With DD-r2SCAN, we obtain for an Os_Ga center in zinc blende GaAs [F-43m, cubic] (ground-state structure at each charge state q) (remark: the spin is unsure) a minimum principal component of the elastic dipole tensor, charge state -1, Fermi level at the valence band maximum (positive for expansion) of -4.4 eV, an elastic dipole tensor, middle principal component, q = -1, E_F at VBM, positive if the defect expands the lattice of 1.6 eV and a highest elastic dipole principal value for the defect with charge -1, Fermi level at the top of the valence band (expansion positive) of 1.6 eV.
With LDA on r2SCAN+rVV10 geometries, we obtain for WZ ZnO(0001) between (0001)-oriented hafnium plates with no voltage across them (8 cation layers, hcp Hf electrodes strained to the film's in-plane lattice, single domain) (remark: the same calculation in HSE06 missed its lab check; an interface reacted; sensitive to the k-mesh; a band edge is near the Fermi level in r2SCAN+rVV10, so carriers may spill into the film) a Φ_n (P pointing away from the interface) of -0.44 eV, an n-type Schottky barrier with polarisation pointing towards the interface of -0.22 eV, a hole Schottky barrier height with polarization pointing away from the interface of 1.19 eV and a hole Schottky barrier height with polarization pointing toward the interface of 0.97 eV.
Calculations on Mg/Sn co-substituted wurtzite GaN with cation-site fractions of 25% Mg and 25% Sn (unstressed, one Ga24Mg12Sn12N48 SQS, uniform polarity inversion across the flat-layer hexagonal state) with r2SCAN (remark: not checked against measurements) yield a barrier height for polarization switching of 290.4 meV per formula unit, a total energy change on polarization reversal with the dopant configuration frozen of 6.0 meV per formula unit and a ferroelectric polarization P_s along c, half of the total reversal 2P_s of 121.0 μC/cm2.
Calculations on aqueous [Pd(SO4)(OH)(H2O)2]⁻ (square planar, singlet, ligand bound by 1 sulfuryl O; ligand, in any protonation state: sulfate) with B3LYP-D4/C-PCM with 12 explicit outer waters yield a mean bond length from Pd to the ligand's sulfuryl O of 2.038 angstrom, an average palladium–hydroxide bond distance of 1.987 angstrom, a mean palladium–oxygen distance for inner-sphere water ligands of 2.075 angstrom, a count of donated hydrogen bonds to outer-sphere water of 4 and a hydrogen-bond number N_HB (donor: outer waters, acceptor: solute) of 9.
Calculations on the aqueous conversion of [Ni(C3H4N2)2(OH)(H2O)3]⁺ (octahedral, triplet, ligand bound by 2 ring N, protonated at ring N ×2) to [Ni(C3H3N2)(C3H4N2)(H2O)4]⁺ (octahedral, triplet, ligand bound by 2 ring N, protonated at ring N) (balanced by liquid water; ligand, in any protonation state: imidazole) with PBE0-D3(BJ)/SMD//B3LYP-D4 with no outer waters (remark: not checked against measurements) yield a Gibbs energy change under standard-state conditions at 25 °C of 3.2 kJ/mol.
Calculations on a Na_Ga center in α-GaN (charge -2, C3v symmetry, atom: the defect's Na, with 4 N as neighbours) with r2SCAN yield a largest wavenumber from the one-atom partial Hessian (rest of the lattice frozen) of 330 1/cm, an Einstein wavenumber along the intermediate principal axis (all other atoms fixed) of 327 1/cm and a lowest vibrational wavenumber from the single-atom partial Hessian (all other atoms frozen) of 309 1/cm.
Calculations on the first transition state in the aqueous oxidation of the Si-Si bond of Si(NH2)3-SiH3 (a cluster model of silicon-rich nitride) by peracetic acid (3 further explicit waters, etchant at 1 mol/L, multistep oxidation; at this point: Si-O forms) with B3LYP-D4/C-PCM yield a silicon–silicon separation along the bond to the leaving group of 2.341 angstrom, an unsigned wavenumber of the imaginary mode of 87 1/cm, an internuclear distance of the nascent Si–O bond of 2.364 angstrom and an angle of the bond being formed to the leaving-group bond of 83 degrees.
With transition-state theory on PBEsol, we obtain for an In monomer on Mo(100) (remark: the same calculation in r2SCAN+rVV10 missed its lab check on barriers) a surface-diffusion hop rate per path, lowest-barrier direction, 25 °C of 0.0024 s⁻¹, a surface-diffusion hop rate per path, lowest-barrier direction, 100 °C of 2.7 s⁻¹, a surface-diffusion hop rate per path, lowest-barrier direction, 250 °C of 8100 s⁻¹ and a surface-diffusion hop rate per path, lowest-barrier direction, 400 °C of 680000 s⁻¹.
Calculations on a surface Al atom (bonded to 6 Al, and to 2 O of the adsorbate; 0.4 Å above the adsorbate-free surface's top heavy atom) beside reacted H2O2 (split into H2O (on Al) and O (on Al)) on uncovered (111) face of aluminum (θ = 0.91 nm⁻²) with r2SCAN+rVV10 (remark: other products may be lower) yield a length of the shortest aluminum–aluminum bond of 2.78 angstrom, a longest Al-Al bond distance of 3.00 angstrom, a minimum substrate–adsorbate bond length d(Al–O) of 1.85 angstrom and a longest Al–O bond length to the adsorbate of 2.04 angstrom.
Calculations on a single Ag atom adsorbed on Co(0001) at a biaxial strain of −1.5% with transition-state theory on RPBE (remark: not checked against measurements; only a scale, as the barrier is under 3 kT) yield a surface-diffusion hop rate per path, lowest-barrier direction, 25 °C of 2.8e+11 s⁻¹, a surface-diffusion hop rate per path, lowest-barrier direction, 100 °C of 3.6e+11 s⁻¹, a surface-diffusion hop rate per path, lowest-barrier direction, 250 °C of 4.7e+11 s⁻¹ and a surface-diffusion hop rate per path, lowest-barrier direction, 400 °C of 5.5e+11 s⁻¹.
Calculations on an Al atom (in CH3AlCl; bonded to C and Cl, and to 2 O of the surface) of reacted AlMe2Cl (split into CH3AlCl (on O) and C2H6 (with CH3 from the slab, with no bond to the surface)) on α-cristobalite SiO2(101) surface with 4.9 OCH3 groups per nm² (θ = 0.61 nm⁻²) with r2SCAN ΔSCF on r2SCAN+rVV10 geometries (remark: its lab check passed, but had no case like this; its calibration, in a metal, may not carry over; other products may be lower) yield an Al 2p3/2 BE (vs. E_vac of the adsorbate-free surface, one-point calibration to experiment) of 78.75 eV.
Calculations on S bound to a monovacancy in W [Pm-3n, cubic] (most stable of the inequivalent W sites, vacancies equilibrated, in H2S/H2 at 1 bar each, assuming no compound precipitates) with r2SCAN (remark: not checked against measurements) yield a common logarithm of the equilibrium S-to-host atom ratio in solid solution at 100 °C of -33.5, a common logarithm of the equilibrium S-to-host atom ratio in solid solution at 400 °C of -19.4 and a common logarithm of the equilibrium S-to-host atom ratio in solid solution at 800 °C of -12.8.
With r2SCAN+rVV10, we obtain for the etch step *ZnF + HF(g) → *ZnF-F + H (on 1 O), where F is shared with Zn and Zn (HF splitting its H-F bond) on fluorinated wurtzite ZnO(10-10), with 11.9 F per nm² (at a site with one Zn that starts bonded to O at 1.88, O at 1.93, O at 1.99 and F at 2.05 Å, 1.34 nm² cell) (remark: the saddle covers only a later part of the step; the surface is metastable, as it has a lower form; charges from the smooth valence density) a Bader charge Q_B (reacting Zn, TS) of 1.34 e, a Bader charge Q_B (reacting O, TS) of -1.29 e, a Bader charge Q_B (reacting F, TS) of -0.78 e and a Bader charge Q_B (reacting H, TS) of 0.69 e.
Calculations on a nearest-neighbor P_In–v_In pair in cubic InP [F-43m, cubic] (charge -1, Cs symmetry, local vibrational mode: the 7th highest of 10 found about its light atoms, mostly of atoms other than the defect's P, in a phonon gap) with r2SCAN (remark: further local modes may be missing) yield a fractional contribution to the mode kinetic energy from one P neighbor 2.19 Å from the defect's P of 0.33, a fractional contribution to the mode's kinetic energy from one P neighbor 2.29 Å from the defect P (top contributor of 2 such neighbors) of 0.16, an E_kin(atom)/E_kin(mode) for P at 2.29 Å from the defect P (smaller ratio of 2 such atoms) of 0.14, a fractional contribution to the mode kinetic energy from one P neighbor 2.28 Å from the defect's P of 0.09 and a kinetic energy distribution (KED) fraction for one phosphorus atom in the vicinity of the defect of 0.04.
Calculations on a surface Hf atom (bonded to 5 O, and to O and C of the adsorbate; 0.8 Å below the adsorbate-free surface's top heavy atom) beside intact adsorbed CO2 on bare monoclinic HfO2(001) (coverage 0.95 per nm²) with r2SCAN on r2SCAN+rVV10 geometries (remark: the surface is metastable, as it has a lower form) yield a Q_Bader of Hf (ground state) of 2.57 e and a net Bader charge of the core-ionized hafnium atom, core-hole charge included of 2.71 e.
With DD-PBE0 on HSE06 geometries, we obtain for a nearest-neighbor Ca_Ga–N_O pair in beta-Ga2O3 (charge +3, spin 1/2, on the O site with 3 Ga at a mean 1.91 Å and the Ga site with 6 O at a mean 2.00 Å, about C1 symmetry, nucleus: Ga with 5 O at 1.84 to 2.15 Å, 2.72 Å from the atom with the most spin) a ⁶⁹Ga quadrupolar coupling constant C_Q of 37.0 MHz and a ∫(ρ↑ − ρ↓) dV over the atom's Voronoi cell of 0.005 electrons.